Computed values

Compound & Symmetry & System & Theory & Volume [Å^3/atom] \\
\hline
Cd2MgS2Se & I-4m2 & - & PET-MAD-S 1.6 (machine-learned potential) & 25 \\
Cd3MgS3Se & P3m1 & -2.4% biaxial strain in the (0001) plane & AM05 & 25 \\